Computed values

| crystal | space group | system | theory | remark | result |
|---|---|---|---|---|---|
| α-quartz silica | P3₂21 | (Al_Si–C_Si) defect complex, charge -1, atom: C with 4 O at 1.32 to 1.43 Å, part of the defect | HSE06 ΔSCF on r2SCAN geometries | such values missed their lab check | C 1s BE shift referenced to the carbon-on-silicon defect with charge 0 -1.45 eV |
| CH₃N(CH₃)CCH on the Al/Ni-terminated (110) surface of NiAl | - | - | rev-vdW-DF2 | this method missed its lab check on binding energies | harmonic free energy of adsorption at 10 Pa and 200 °C -1.05 eV; harmonic free energy of adsorption at 10 Pa and 300 °C -0.77 eV; harmonic free energy of adsorption at 10 Pa and 400 °C -0.49 eV |
| gas-phase dissociation Ru(CO)2(PMe3) → Ru(CO)(PMe3) + CO | - | - | PBE0-D3(BJ)//ωB97X-D3(BJ) | not checked against measurements; a ground state's spin is unsure | bond dissociation energy at 0 K 2.04 eV |
| zinc-blende GaAs | F-43m | interstitial Mo, neutral, 1e20 defects/cm³, 300 K, relaxation-time approximation | r2SCAN + T-matrix and Boltzmann transport | this method missed its lab check | phonon frequency f_50 at 50% of the accumulated κph 1.3 THz; phonon MFP at 50% thermal conductivity accumulation 280 nm |
| Mg + Hf system (two neutral atoms in free space) | - | most stable electronic state found within the spin-unrestricted approach | scalar-relativistic r2SCAN | spin-contaminated, so the true ground state's may differ | number of spin-up minus spin-down electrons with the atoms 1.3 Å apart 4; number of spin-up minus spin-down electrons with the atoms 2.4 Å apart 2; number of spin-up minus spin-down electrons with the atoms 2.6 Å apart 2; number of spin-up minus spin-down electrons with the atoms 2.8 Å apart 2 |
| diamond cubic silicon | - | (Au_Si–Hᵢ) defect complex, charge +1, spin 1/2, about C1 symmetry, nucleus: Au with 1 H at 1.73 Å and 4 Si at 2.36 to 2.60 Å, part of the defect, 2.49 Å from the atom with the most spin | DD-PBE0 on HSE06 geometries | - | Voronoi atomic spin population ρ 0.138 electrons |
| monoclinic HfO2 | P21/c | Ru on Hf's site, net spin 3 μB at charge +1 and 2 μB at charge 0 | DFT-HSE06 | such values missed their lab check | luminescence band width at 0 K for capture of an electron by the defect with charge +1 0.51 eV |
| NH/TiN(111) (1 ML, bulk-continuation N sites) | - | Hf atom (in Cl3Hf; bonded to 3 Cl, and to 3 N of the surface) of the adsorbed product of the step N-H* + HfCl4 → N-HfCl3* + HCl, adsorbate coverage of 1.08 per nm² | PBEsol ΔSCF on r2SCAN+rVV10 geometries | its lab check passed, but had no case like this; an idealized termination; its calibration, in a metal, may not carry over; the product may have lower forms; less sure for a transition metal in a compound | binding energy of the Hf 4f7/2 photoemission line (zero at the Fermi level, calibrated using one measured line) 15.82 eV |
| an isolated pair of neutral Li and Au atoms | - | lowest electronic state found, relative to the separate atoms | scalar-relativistic r2SCAN | not checked against measurements | interaction energy ΔE_int at 0.4 Å 745.5 eV; interaction energy ΔE_int at 0.45 Å 534.6 eV; interaction energy ΔE_int at 0.5 Å 391.3 eV; interaction energy ΔE_int at 0.6 Å 221.5 eV; interaction energy ΔE_int at 0.7 Å 132.3 eV; interaction energy ΔE_int at 0.8 Å 81.40 eV |
| OH-terminated amorphous Al₂O₃ (7.2 OH nm⁻²) | - | reaction Mo(PhEt)2 → Mo(PhEt)* + PhEt (Mo(PhEt)2 = bis(ethylbenzene)molybdenum), 2.22 nm² supercell | optB88-vdW//r2SCAN+rVV10 | r2SCAN+rVV10 missed its lab check on barriers; a lower path may exist; one patch of a glass that a learned potential made; other bonds change too; the saddle may be that of another motion; the slab has a lower form | activation barrier relative to the adsorbed state 2.16 eV; transition-state level, with the zero of energy at the separated reactants 0.84 eV |
| InGaZnO₄ (amorphous, quench rate = 270 K/ps) | - | O atom (bonded to 2 In and 1 Ga; to 3 In and 1 Ga without the defect; 2.34 Å from the defect) at an O vacancy holding two H (charge 0; as two H on metals; the missing O was bonded to 2 In and 1 Ga; nearest metals Ga at 1.8 Å, In at 2.3 Å, Zn at 2.8 Å, In at 2.9 Å and Zn at 3.5 Å) | HSE06 on r2SCAN geometries | such values missed their lab check; a learned potential made the glass; includes a lasting rearrangement of the glass | ¹⁷O C_Q 5.56 MHz |
| complexation equilibrium [Ga(C₂H₃O₂)(H₂O)₅]²⁺ + C₂H₃O₂⁻ ⇌ [Ga(C₂H₃O₂)₂(H₂O)₄]⁺ + H₂O in water | - | ligand, in any protonation state: acetate | r2SCAN-D4/SMD//B3LYP-D4 with no outer waters | the same calculation in ωB97M-V/SMD missed its lab check; the method's mean absolute error on like measurements is 8.8 log units | binding constant expressed as log10 K at 25 °C 12.6 |